First-principles data

With Meep, on r2SCAN with the gap of HSE06, we obtain for BiInTeO6 (P-31c) an efficiency η of a metalens zone (λ = 633 nm) of 36 %.
With DFT-r2SCAN, we obtain for lutetium molybdate (Pbcn, No. 60) a mass density of 4.06 g cm⁻³, an energy relative to competing phases of -17 meV per atom and an energy of cohesion of 6.21 eV/atom.
With r2SCAN+U, we obtain for the calcium vanadium oxide CaV$_4$O$_{10}$ (Pmm2, No. 25) a net magnetization of 0.00 μ_B/atom.
With DFT-r2SCAN, we obtain for Sc$_2$Se$_4$Zn spinel (carriers: electrons, level: amset, length: 16, thickness: 5, oxide: 1, gates: 2, supply: 0.7, off: -8) an electron mobility along the channel of 153 cm²/(V s) and a polar optical phonon scattering rate of channel electrons of 44.5 per ps.
With DFT-r2SCAN, we obtain for AlGeP (P3m1, No. 156) a heat of formation of -0.43 eV/atom.
Calculations on intermetallic Th$_2$Tl (I4/mcm, No. 140) with DFT-r2SCAN yield a cell volume per atom of 31.2 Å³ per atom.
Calculations on the silver cadmium gallium sulfide AgCd$_2$GaS$_4$ (Pmn2$_1$, No. 31) (wavelength: 513, thickness: 500, diameter: 20, bias: 1.2, gap: HSE06, bands: semilocal) with AMSET (on r2SCAN's bands) yield a photodiode electron mobility μ$_n$ of 248.7 cm²/(V s) and a hole drift mobility in the photodiode of 15.7 cm²/(V s).
Calculations on the (001) surface of ZrVO4 (I41/a) with DFT-r2SCAN yield an ionization potential (IP) of 5.28 eV.
Calculations on Ga$_2$STe (P3m1, No. 156) with vdW-DF-cx yield a net magnetization of 0.00 μ_B/atom.
With r2SCAN, with independent particles, we obtain for Ti3Co4Cu (R-3m) an extinction coefficient κ of the film at a wavelength of 365 nm of 3.69 and a 365 nm refractive index (RI) of the film of 3.27.
With an optimally tuned hybrid with spin-orbit coupling, we obtain for CuScSnS3 (Cmc21) a computed energy gap of 2.12 eV.
With DFT-r2SCAN, we obtain for the (10-1) surface plane of intermetallic La$_4$Co$_2$Sn$_5$ (C2/m, No. 12) an E$_{vac}$ − E$_F$ of 3.05 eV.
With r2SCAN+rVV10, we obtain for AgMgF3 (Pnma) a cell volume per atom of 11.7 Å³ per atom.
With r2SCAN+rVV10, we obtain for the (102) surface plane of intermetallic ZnSnBi$_2$ (I-42d, No. 122) an E$_{vac}$ − E$_F$ of 4.29 eV.
With DFT-r2SCAN, we obtain for the (010) surface plane of intermetallic PaSc$_2$Fe (Cmcm, No. 63) (no spin) an E$_{vac}$ − E$_F$ of 3.52 eV.
Calculations on CdGe$_2$P$_4$Zn (I-4, No. 82) with r2SCAN+rVV10 yield a shear modulus of 46 GPa and a Young's modulus E of 116 GPa.